Task: estimate the HSE06 result for chlorine incorporated in place of oxygen in the amorphous InGaZnO₄ network (at an O site originally bonded to Ga at 1.90 Å, Zn at 2.13 Å, In at 2.18 Å, In at 2.25 Å) (remark: a learned potential made the glass; not checked against measurements; one site in one model; includes a lasting rearrangement of the glass).
Answer: reaction energy of filling the O vacancy (negative if favourable) (from ½Cl2, charge 0 when empty and +1 when filled, Fermi level at the conduction band minimum) -2.13 eV and reaction energy of filling the O vacancy (negative if favourable) (from ½Cl2, charge +2 when empty and +1 when filled, Fermi level at the conduction band minimum) -2.24 eV